r2SCAN meta-GGA run on WNiRu (space group Cmcm) finished: net magnetic moment = 0.0 μB per atom
r2SCAN+U run on Cu2ZnNiO5 (space group P-1) finished: net magnetic moment = 0.0 μB per atom
r2SCAN meta-GGA run on Ge1 Re5 Tc4 (space group Amm2, orthorhombic) finished: net magnetic moment = 0.0 μB per atom
r2SCAN meta-GGA run on Pb3In4O12 (space group R3) finished: net magnetic moment = 0.0 μB per atom
r2SCAN meta-GGA run on Mg2Co6C (space group Fm-3m) finished: net magnetic moment = 0.8 μB per atom
DFT (PBEsol) run on Ti5Co2ZnC5 (space group P4/mmm) (remark: the magnetic order is undecided) finished: net magnetic moment = 0.2 μB per atom
r2SCAN meta-GGA run on antiperovskite Mn3CuN (space group Pm-3m) (remark: the magnetic order is undecided) finished: net magnetic moment = 2.1 μB per atom
r2SCAN meta-GGA run on CdBeO2 (space group Pbca) finished: net magnetic moment = 0.0 μB per atom